DFT results

Within DFT (PBEsol), InAl3O6 (Cm) is found to have an elastic Debye temperature of 617.4 K.